{"compound": "PbMg5Ge6O18", "space_group": "P1", "system": "close pair", "method": "HSE06", "shortest distance between the two Pb atoms [Å]": 3.257}